DFT results

Calculations on Tc3U2Si5 (P4/mnc) with r2SCAN yield an electrons per atom (filled shells, Si 3p) of 2.6 and a band centre from the Fermi level (filled shells, Si 3p) of -3.79 eV.

With r2SCAN+U, we obtain for Mn5OF11 (P1) an electrons per atom (filled shells, Mn 3d) of 4.9, a band centre from the valence band top (filled shells, Mn 3d) of -3.63 eV, an electrons per atom (filled shells, O 2p) of 5.0, a band centre from the valence band top (filled shells, O 2p) of -3.76 eV, an electrons per atom (filled shells, F 2p) of 5.7 and a band centre from the valence band top (filled shells, F 2p) of -4.89 eV.

Calculations on InYTl2Cl6 (R3) with r2SCAN+rVV10 yield an electrons per atom (filled shells, In 5p) of 0.8, an electrons per atom (filled shells, Cl 3p) of 5.4 and a band centre from the valence band top (filled shells, Cl 3p) of -2.60 eV.

With r2SCAN, we obtain for GaY2Si2 (C2/m) an electrons per atom (filled shells, Y 4d) of 2.2, a band centre from the Fermi level (filled shells, Y 4d) of -2.30 eV, an electrons per atom (filled shells, Ga 4s) of 1.0, a band centre from the Fermi level (filled shells, Ga 4s) of -7.92 eV, an electrons per atom (filled shells, Ga 4p) of 2.4 and a band centre from the Fermi level (filled shells, Ga 4p) of -3.70 eV.

With r2SCAN, we obtain for YScZn (Pnma) an electrons per atom (filled shells, Y 4d) of 2.6, a band centre from the Fermi level (filled shells, Y 4d) of -1.45 eV, an electrons per atom (filled shells, Sc 3d) of 1.9, a band centre from the Fermi level (filled shells, Sc 3d) of -1.07 eV, an electrons per atom (filled shells, Zn 3d) of 9.9 and a band centre from the Fermi level (filled shells, Zn 3d) of -7.12 eV.

Calculations on ZnIr4Sr2Sb3 (P-4m2) with r2SCAN yield an electrons per atom (filled shells, Ir 5d) of 8.4, a band centre from the Fermi level (filled shells, Ir 5d) of -2.73 eV, an electrons per atom (filled shells, Zn 3d) of 10, a band centre from the Fermi level (filled shells, Zn 3d) of -7.24 eV, an electrons per atom (filled shells, Sb 5s) of 1.6 and a band centre from the Fermi level (filled shells, Sb 5s) of -10.50 eV.

Calculations on SrFeCoGe2 (I-4m2) with r2SCAN yield an electrons per atom (filled shells, Fe 3d) of 6.8, a band centre from the Fermi level (filled shells, Fe 3d) of -2.52 eV, an electrons per atom (filled shells, Co 3d) of 7.9, a band centre from the Fermi level (filled shells, Co 3d) of -2.01 eV, an electrons per atom (filled shells, Ge 4s) of 1.6 and a band centre from the Fermi level (filled shells, Ge 4s) of -8.82 eV.

Calculations on AlZn2AgLa (Imm2) with r2SCAN yield an electrons per atom (filled shells, La 5d) of 2.5, a band centre from the Fermi level (filled shells, La 5d) of -1.83 eV, an electrons per atom (filled shells, La 4f) of 0.1, a band centre from the Fermi level (filled shells, La 4f) of -1.49 eV, an electrons per atom (filled shells, Ag 4d) of 9.8 and a band centre from the Fermi level (filled shells, Ag 4d) of -5.23 eV.

With r2SCAN, we obtain for Cu4Tb3Ge4 (Immm) an electrons per atom (filled shells, Ge 4p) of 3.2 and a band centre from the Fermi level (filled shells, Ge 4p) of -2.88 eV.

With r2SCAN, we obtain for NiY (Cmcm) an electrons per atom (filled shells, Y 4d) of 2.1, a band centre from the Fermi level (filled shells, Y 4d) of -2.00 eV, an electrons per atom (filled shells, Ni 3d) of 8.9 and a band centre from the Fermi level (filled shells, Ni 3d) of -1.85 eV.

Calculations on NiTaTe2 (Pmna) with r2SCAN+rVV10 yield an electrons per atom (filled shells, Ni 3d) of 8.9, a band centre from the Fermi level (filled shells, Ni 3d) of -2.33 eV, an electrons per atom (filled shells, Ta 5d) of 4.2, a band centre from the Fermi level (filled shells, Ta 5d) of -2.93 eV, an electrons per atom (filled shells, Te 5s) of 1.8 and a band centre from the Fermi level (filled shells, Te 5s) of -11.88 eV.

Calculations on IrRhCeGe2 (P4/nmm) with r2SCAN yield an electrons per atom (filled shells, Ce 5d) of 2.2, a band centre from the Fermi level (filled shells, Ce 5d) of -2.78 eV, an electrons per atom (filled shells, Ce 4f) of 1.1, a band centre from the Fermi level (filled shells, Ce 4f) of -0.43 eV, an electrons per atom (filled shells, Rh 4d) of 8.3 and a band centre from the Fermi level (filled shells, Rh 4d) of -2.84 eV.

With r2SCAN, we obtain for GaRh3Y3 (Cmcm) an electrons per atom (filled shells, Ga 4p) of 2.1 and a band centre from the Fermi level (filled shells, Ga 4p) of -3.16 eV.

Calculations on IrCd2CaO6 (P21/c) with r2SCAN yield an electrons per atom (filled shells, Cd 4d) of 9.9, a band centre from the valence band top (filled shells, Cd 4d) of -7.08 eV, an electrons per atom (filled shells, Ir 5d) of 6.0, a band centre from the valence band top (filled shells, Ir 5d) of -4.89 eV, an electrons per atom (filled shells, O 2p) of 5.1 and a band centre from the valence band top (filled shells, O 2p) of -2.83 eV.

Calculations on Cu(NO3)2 (Pmn21) with r2SCAN yield an electrons per atom (filled shells, Cu 3d) of 9.3, a band centre from the valence band top (filled shells, Cu 3d) of -2.08 eV, an electrons per atom (filled shells, N 2p) of 1.8, a band centre from the valence band top (filled shells, N 2p) of -8.49 eV, an electrons per atom (filled shells, O 2p) of 4.5 and a band centre from the valence band top (filled shells, O 2p) of -4.07 eV.

Calculations on BaIr2Ge2 (I4/mmm) with r2SCAN yield an electrons per atom (filled shells, Ge 4p) of 3.0 and a band centre from the Fermi level (filled shells, Ge 4p) of -3.71 eV.